Simulation summary

* Hf2 O6 Zr1(010) surface in Pbcn, against: GaN: band alignment (HSE06, as a correction to r²SCAN) (remark: about 0.9 eV less on a face of like energy) barrier for holes from GaN by HSE06 1.94 eV